Computed values

According to DFT-r2SCAN, BaYZn2Ge2 (P-3m1) has a Bader volume averaged over Ba sites of 29.1 Å3, a Bader volume averaged over Y sites of 16.6 Å3, a Bader volume averaged over Zn sites of 19.7 Å3 and a Bader volume averaged over Ge sites of 28.3 Å3.